Simulation summary

formula  system  functional  remark  isotropic ⁶⁹Ga hyperfine coupling a [MHz]  axial ⁶⁹Ga hyperfine coupling b (A∥ = a + 2b) [MHz]
GaN  N_i defect, charge +1, spin 1, about Cs symmetry, nucleus: Ga with 4 N at 1.92 to 1.95 Å, 4.58 Å from the atom with the most spin, mean of 2 alike  PBEsol on HSE06 geometries  the isotropic part lacks core polarization  10.2  1.16